Simulation summary

Within HSE06 on r2SCAN+rVV10 geometries, zb-GaN with 18.8% of the cations replaced by Be and 6.25% of the N sites left vacant for charge compensation (stress-free, Ga39Be9N45 SQS supercell, one configuration) (remark: not checked against measurements) is found to have an energy relative to the wurtzite phase of 54.1 meV per formula unit.
Within r2SCAN-D4//PBE0-D3(BJ), the gas-phase reaction SiMe3(NiPr2) → SiMe3(NHiPr) + propene (remark: not checked against measurements) is found to have an enthalpy of activation at 298 K (one step) of 267.6 kJ/mol.
Within r2SCAN+SOC, orthorhombic Ga5Ca3 (space group No. 63) (crystal structure from r²SCAN, cell edges a, b, c in order of increasing length) is found to have a specific Sharvin conductance, (001) plane of 0.180 ×10¹⁵ S/m², a specific Sharvin conductance, (100) plane of 0.336 ×10¹⁵ S/m², a specific Sharvin conductance, (010) plane of 0.152 ×10¹⁵ S/m², a specific Sharvin conductance, (110) plane of 0.315 ×10¹⁵ S/m², a specific Sharvin conductance, (101) plane of 0.327 ×10¹⁵ S/m² and a specific Sharvin conductance, (011) plane of 0.166 ×10¹⁵ S/m².
An O atom (neighbours Ga at 1.85 Å (which has 5 O), In at 2.04 Å (6 O), In at 2.24 Å (6 O)) in amorphous indium-gallium oxide (1:5 In:Ga) (sample 2, generated by quenching, no defect introduced) was studied in r2SCAN meta-GGA (remark: not checked against measurements; a learned potential made the glass), where its initial-state ΔBE(O 1s) vs. the O mean in the defect-free film equals -0.70 eV.
Within r2SCAN-D4//ωB97X-D3(BJ), the electron-induced dipolar dissociation of gaseous HfF2(NH2) into HfF2⁺ and NH2⁻ (remark: not checked against measurements) is found to have a thermodynamic threshold (T = 0 K) of 11.50 eV.
An N atom (bonded to 2 C and Sn, and to Al of the surface; N-C 1.47 Å, N-Sn 2.45 Å, N-surface Al 1.98 Å; one of 2 alike) of intact adsorbed Sn(NMe2)4 on bare NiAl(110) (coverage 1.08 per nm²) was studied in PBEsol ΔSCF on r2SCAN+rVV10 geometries (remark: not checked against measurements; partly dissociated, with a bond stretched by over 18%), where its N 1s core-level shift (CLS) from N bonded to 2 C and one Sn in the isolated Sn(NMe2)4 molecule, aligned to the vacuum level by adding the adsorbate-free slab's work function equals -0.67 eV.
one Sc atom on suspended graphene with a tetravacancy of one C and its three nearest neighbours, mono-H-terminated at all 6 rim atoms was studied in r2SCAN+rVV10 (remark: not checked against measurements; leaving the opening costs more), where its energy barrier for passing through the monolayer from the landing site equals 0.19 eV.
Within rev-vdW-DF2, an adlayer of MoCp on Mo/Si-terminated tetragonal MoSi2(110) (lateral cell area: 1.61 nm²) is found to have a work function at a coverage of 3.7 per nm² of 3.64 eV, an average Bader charge per adsorbate at a coverage of 3.7 nm⁻² of 0.05 e, a work function at a coverage of 4.3 per nm² of 3.62 eV and an average Bader charge per adsorbate at a coverage of 4.3 nm⁻² of 0.05 e.